Calculated properties

compound & space group & case & observed & method & remark & result \\
\hline
BaSrAl2F10 & Imm2 & - & - & HSE06 & - & calculated smallest direct gap 7.670 eV \\
CeCu₂Si₂ & I4/mmm, no. 139 & under 12 GPa & - & MACE-MPA-0 (machine-learned potential) & - & lowest optical phonon at the zone centre (negative if imaginary) 97.45 cm⁻¹ \\
PdNiGe₂ & P2₁/m, no. 11 & -2.4% strain applied along the [001] axis & - & HSE06 & - & calculated band gap 0.00 eV \\
Fe₂PtPdNi₂ & P4/mmm, no. 123 & - & - & HSE06 & doubtful: it relaxed to a cell whose proportions differ from the given one's by over 8% & transverse speed of sound in a polycrystal 2.357 km/s; elastic Debye temperature 334.3 K \\
C₆H₆S₆ & P2₁/c, no. 14 & under 3 GPa & - & vdW-DF-cx & doubtful & hole mass (harmonic mean over directions) 3.772 m_e \\
Fe₃PdNi₁₂ & P4/mmm, no. 123 & - & - & PET-OMat-S (machine-learned potential) & - & bulk modulus 179 GPa \\
NiCu₄ & P4₂/m, no. 84 & under 8 GPa & - & r²SCAN & - & change in volume -4.036 % \\
ordered Al₀.₅In₀.₅N & P3m1, no. 156 & - & Al0.5In0.5N (alloy, wurtzite, P63mc): optical gap 2.56 eV (film, sputtered on sapphire, degenerate n-type 10^20-10^21 cm-3, Burstein-Moss shifted) & r²SCAN & - & calculated band gap 1.38 eV \\